Calculated properties

DFT (r2SCAN) predicts that orthorhombic ordered InTe0.5S0.5 [Fmmm, no. 69] (+1.6% axial strain in the [001] direction) has a volume of 30.4 Å³/atom.
PBE+U gives rhombohedral MgMn8O13 [R-3, no. 148] a volume of 11.3 Å³/atom.
DFT-PBEsol predicts that monoclinic Sc3Ga2Al3N8 [Pm, no. 6] has a computed band gap of 2.79 eV.
DFT (r2SCAN) gives Zr2CSe MAX phase [P6_3/mmc, no. 194] an energy of formation of -1.43 eV/atom.
r2SCAN+D3(BJ) gives Ga5AlN5P [P3m1] (at 4 GPa) a computed band gap of 0.00 eV.
DFT (r2SCAN) gives Sn2CGe [R3m] (+1% uniaxial strain along [1-100]) a density of states within about 0.2 eV of the Fermi level of 0.158 states/eV per atom and a mean Fermi velocity of 4.408 10⁵ m/s.
DFT-PBE gives a two-dimensional (2D) nanosheet of Sn3S4Se2 (ε_biax = +0.5% in plane) (remark: doubtful) an electron affinity of 4.89 eV.
DFT-PBEsol gives cubic LiCo2Sn [Fm-3m, no. 225] (in the unit cell of LiPd2Sn) a computed band gap of 0.00 eV.
PET-OMat-S (machine-learned potential) predicts that Ti2IrCo2Al [Amm2] (-0.75% biaxial strain in the (100) plane) has a volume of 13.5 Å³/atom.
PW91 gives cubic TaSTe [F-43m, no. 216] a volume of 25.1 Å³/atom.
DFT-PBEsol predicts that rhombohedral In5PAs3Sb [R3m, no. 160] has a lattice constant a of 4.335 Å, a lattice constant c of 53.19 Å, a density of 5.477 g/cm³ and a mean distance to the nearest neighbour of 2.626 Å.
DFT-PBE predicts that TaRuCN [Pmm2] (at 4 GPa) has a density of states within about 0.2 eV of the Fermi level of 0.361 states/eV per atom and a mean Fermi velocity of 2.719 10⁵ m/s.